Calculated properties

Ga₈LaNa(010) (space group #12), thickness t = 8.9 Å
functional: PET-OMAD-S (machine-learned potential)
surface energy: 0.65 J/m²

aluminum orthophosphate(100) (space group #82), thickness t = 7.6 Å
functional: GGA-PBE
remark: doubtful: it includes the strain energy of another functional's geometry
surface energy: 1.14 J/m²